Computed values

## CH2C* → CHC* + H* on the Si-terminated NiSi2(111) surface
optB88-vdW//rev-vdW-DF2 results
remark: the same calculation in rev-vdW-DF2 missed its lab check
activation barrier from the adsorbed reactant: 1.45 eV